First-principles data

| Formula | Symmetry | Theory | Hydrogenic donor ionization energy ED [meV] | aB* of a hydrogen-like donor [Å] | Effective static dielectric constant seen by a point charge |
|---|---|---|---|---|---|
| As4 Be1 Ga3 Li1 | I222 | r²SCAN | 14.8 | 35.6 | 13.5 |
| Be4 I1 Sb5 | I-4 | r2SCAN+rVV10 | 94.5 | 6.3 | 12.2 |
| Ga3 N3 O1 Zn1 | P1 | r²SCAN | 27.5 | 26.0 | 10.1 |
| CdZnSeS | P222 | r²SCAN | 22.5 | 33.6 | 9.5 |
| Be1 Hg1 Te4 Zn2 | I-42m | r²SCAN | 13.3 | 43.4 | 12.5 |
| Al1 Ga1 O3 | Pna21 | r²SCAN | 37.0 | 14.9 | 12.9 |
| β-GaS | P63/mmc | r²SCAN | 230.6 | 4.2 | 7.4 |
| Y2Ge3Te6 | C2/m | r2SCAN+rVV10 | 2.3 | 70.7 | 43.2 |
| Ac2 O2 S1 | P-3m1 | r2SCAN+rVV10 | 42.91 | 12.0 | 13.9 |
| BaSrBiInO6 | Pc | r²SCAN | 24.2 | 15.8 | 18.6 |
| Ca3 Ge1 S1 Se3 | R3m | r2SCAN+rVV10 | 13.2 | 35.1 | 15.3 |
| alpha-CdSO4 | - | r2SCAN+rVV10 | 130.45 | 7.2 | 8.3 |
| As1 In1 Te1 Zn1 | Pmn21 | r2SCAN+rVV10 | 6.0 | 98.1 | 12.2 |
| In1 Sb1 Te1 Zn1 | Pmn21 | r2SCAN+rVV10 | 4.6 | 115.9 | 13.4 |
| Al2 Cd1 O4 | Pnma | r²SCAN | 37.9 | 14.8 | 12.7 |
| NaInSe2 | R-3m | r2SCAN+rVV10 | 28.1 | 17.1 | 14.9 |